{"compound": "zincblende cobalt mononitride", "method": "HSE06", "average volume per atom [Å³ per atom]": 9}
{"compound": "Sc4Ta2O11", "space_group": "P-1", "method": "PBEsol", "remark": "doubtful", "electron effective mass m* [mₑ]": 2.96}